{"formula": "AlTiNbO6 (aluminum titanium niobium oxide)", "sg": "P42nm, No. 102", "xc": "HSE06", "net magnetization [Bohr magnetons per atom]": 0.00}
{"formula": "AgAlSi2As4", "sg": "I-4, No. 82", "xc": "r2SCAN", "net magnetization [Bohr magnetons per atom]": 0.00}